Simulation summary

According to LDA, TaW7 in P4/mmm (+1% biaxial strain in the (100) plane) has a density of electronic states g(E) within roughly 0.2 eV on either side of the Fermi level of 0.380 states/eV per atom.
At the TM level, Hg3Sn2Se5 in I4/mmm shows a density of electronic states g(E) within roughly 0.2 eV on either side of the Fermi level of 0.278 states/eV per atom.